Calculated properties

LAK gives Zr3NbMoWN6 (Cm) (remark: doubtful: it includes the strain energy of another functional's geometry) a mixing enthalpy with respect to Cm Zr3NbMo2N6 and Cm Zr3NbW2N6 of 13.25 meV per atom.